First-principles data

CaS2 (space group I4/mcm, #140) was studied in r2SCAN+D3, where its computed band gap equals 1.45 eV.